(21-1) monoclinic yttrium oxytungstate surface by r2SCAN -> surface energy 1.00 J/m²
La3Si2O7Cl3 (P21), (010) surface by r2SCAN -> surface energy 0.53 J/m²
(221) Fe<sub>13</sub>Co<sub>3</sub> surface (Pm-3m, No. 221) by r2SCAN -> surface energy 2.78 J/m²
Mg6Ag3Cd (P21/m), (010) surface by r2SCAN -> surface energy 0.83 J/m²